When Mn2La3Ge7 (space group Cmmm) is calculated with DFT (r2SCAN), the largest spin moment within a sphere is 3.17 μB.

We ran r2SCAN+U on MnOF (space group C2) and found that its magnetisation is 1.44 T.

We ran DFT (r2SCAN) on Ti5CSb3 (space group P63/mcm) and found that its bulk modulus is 117 GPa.

When GaMn2YSr2O7 (space group Ima2) is calculated with r2SCAN+U, the nearest neighbours (Ga–O) is 1.82 Å, the nearest neighbours (Mn–O) is 2.06 Å, the nearest neighbours (Y–O) is 2.24 Å and the nearest neighbours (Sr–O) is 2.48 Å.